a-In-Ga-O (cation ratio In:Ga = 3:1), In atom (with a share of the trapped electrons; neighbours O at 2.10, 2.13, 2.17 and 2.20 Å; nearest metal Ga at 3.12 Å; 1.85 Å from the defect) at an O vacancy (charge 0; the missing O was bonded to 4 In; nearest metals In at 1.8 Å, In at 2.0 Å, In at 2.4 Å, In at 2.6 Å and In at 3.3 Å) by r2SCAN (remark: a learned potential made the glass; it may ionize in a larger cell) => change in atomic-sphere s occupancy Δn$_s$ (same atom, with the defect minus without) 0.08
a-In-Zn-O (cation ratio In:Zn = 1:3), In atom (with a share of the trapped electrons; neighbours O at 2.14, 2.20, 2.21 and 2.38 Å; nearest metal Zn at 2.81 Å; 1.89 Å from the defect) at an O vacancy with one H 2.2 Å away (charge -1; as H on metal; the missing O was bonded to 1 In and 3 Zn; the metals nearest to the vacant site are Zn at 1.6 Å, In at 1.9 Å, Zn at 2.1 Å, Zn at 2.2 Å and Zn at 3.2 Å) by r2SCAN (remark: a learned potential made the glass; the structure isn't a minimum in HSE06; it may ionize in a larger cell; metals trap two of the electrons, and in HSE06 such forms are almost never as stable as charge +1) => change in atomic-sphere s occupancy Δn$_s$ (same atom, with the defect minus without) 0.12
amorphous oxide with a metal composition of In:Ga:Zn = 2:1:2, In atom (with a share of the trapped electrons; neighbours O at 2.09, 2.12, 2.19 and 2.22 Å; nearest metal In at 2.87 Å; 4.29 Å from the defect) at interstitial H (charge -1; as a hydroxyl; nearest metals Zn at 2.5 Å, In at 2.8 Å, In at 3.0 Å, In at 3.1 Å and Zn at 3.2 Å) by r2SCAN (remark: a learned potential made the glass; metals trap two of the electrons, and in HSE06 such forms are almost never as stable as charge +1) => change in atomic-sphere s occupancy Δn$_s$ (same atom, with the defect minus without) 0.07
amorphous In-Ga-Zn oxide (In:Ga:Zn = 5:1:6), Ga atom (with a share of the trapped electrons; neighbours O at 1.87, 1.93 and 2.10 Å; H at 1.82 Å; nearest metal In at 2.77 Å; 1.59 Å from the defect) at an O vacancy holding one H (charge -1; as H on metal; the missing O was bonded to 2 In and 1 Ga; nearest metals Ga at 1.6 Å, In at 1.7 Å, In at 2.4 Å, Zn at 3.3 Å and Zn at 3.7 Å) by r2SCAN (remark: a learned potential made the glass; it may ionize in a larger cell; metals trap two of the electrons, and in HSE06 such forms are almost never as stable as charge +1) => change in atomic-sphere s occupancy Δn$_s$ (same atom, with the defect minus without) 0.05
amorphous oxide with a metal composition of In:Ga:Zn = 3:2:1, In atom (with a share of the trapped electrons; neighbours O at 2.17, 2.19, 2.26, 2.29 and 2.35 Å; nearest metal In at 2.95 Å; 2.68 Å from the defect) at interstitial H (charge -1; as a hydroxyl; nearest metals Ga at 2.4 Å, Ga at 2.5 Å, Zn at 2.5 Å, In at 2.7 Å and In at 2.7 Å) by r2SCAN (remark: a learned potential made the glass; it may ionize in a larger cell; metals trap two of the electrons, and in HSE06 such forms are almost never as stable as charge +1) => change in atomic-sphere s occupancy Δn$_s$ (same atom, with the defect minus without) 0.08
a-In-Zn-O (cation ratio In:Zn = 1:5), Zn atom (with a share of the trapped electrons; neighbours O at 2.00, 2.03 and 2.06 Å; nearest metal Zn at 2.53 Å; 1.88 Å from the defect) at an O vacancy holding one H (charge -1; as H on metal; the missing O was bonded to 4 Zn; nearest metals Zn at 1.7 Å, Zn at 1.8 Å, Zn at 1.9 Å, Zn at 2.1 Å and Zn at 3.2 Å) by r2SCAN (remark: a learned potential made the glass; it may ionize in a larger cell; metals trap two of the electrons, and in HSE06 such forms are almost never as stable as charge +1) => change in atomic-sphere s occupancy Δn$_s$ (same atom, with the defect minus without) 0.08
a-Ga-Zn-O (cation ratio Ga:Zn = 1:2), Zn atom (with a share of the trapped electrons; neighbours O at 1.93, 2.03 and 2.35 Å; nearest metal Zn at 2.45 Å; 1.66 Å from the defect) at an O vacancy holding one H (charge -1; as H on metal; the missing O was bonded to 1 Ga and 3 Zn; nearest metals Zn at 1.7 Å, Ga at 1.9 Å, Zn at 1.9 Å, Zn at 2.0 Å and Zn at 3.5 Å) by r2SCAN (remark: a learned potential made the glass; it may ionize in a larger cell; metals trap two of the electrons, and in HSE06 such forms are almost never as stable as charge +1) => change in atomic-sphere s occupancy Δn$_s$ (same atom, with the defect minus without) 0.07
amorphous oxide with a metal composition of In:Ga:Zn = 2:3:1, In atom (with a share of the trapped electrons; neighbours O at 2.16, 2.21 and 2.33 Å; H at 1.91 Å; nearest metal Ga at 2.55 Å; 1.74 Å from the defect) at an O vacancy holding one H (charge -1; as H on metal; the missing O was bonded to 2 In, 1 Ga and 1 Zn; nearest metals In at 1.7 Å, Zn at 2.2 Å, Ga at 2.3 Å, In at 3.1 Å and Ga at 3.4 Å) by r2SCAN (remark: a learned potential made the glass; it may ionize in a larger cell; metals trap two of the electrons, and in HSE06 such forms are almost never as stable as charge +1) => change in atomic-sphere s occupancy Δn$_s$ (same atom, with the defect minus without) 0.14